Calculated properties

crystal, case, theory, remark, segregation energy from a substitutional site in bulk NiSi (negative if bound) [eV]
Mo-for-Ni substitution at the (110) twin interface in MnP-type NiSi, "solute at the most compressed Ni site of the GB, 1 atom per 0.68 nm²", DFT-r2SCAN, not checked against measurements, -0.09